Simulation summary

compound; space group; system; theory; remark; A_iso(¹⁷⁷Hf) [MHz]; ¹⁷⁷Hf dipolar HFC A_dip (A∥ = A_iso + 2A_dip) [MHz]
monoclinic HfO2; #14; Y_Hf-H_i, charge -1, spin 1/2, about C1 symmetry, nucleus: Hf with 7 O at 2.05 to 2.23 Å, 3.34 Å from the atom with the most spin; HSE06; "hardly checked against measurements for such a metal; this charge is never the stable one; the orbital term is left out, and may be large; the isotropic part lacks core polarization"; 17.1; -0.86
HfZrO4; #7; La_Hf-W_Hf, polar orthorhombic phase, Hf and Zr in alternate (001) planes, charge -1, spin 1, about C1 symmetry, nucleus: Hf with 7 O at 2.04 to 2.24 Å, 3.48 Å from the atom with the most spin; r2SCAN on HSE06 geometries; "hardly checked against measurements for such a metal; the isotropic part lacks core polarization"; 7.25; 0.34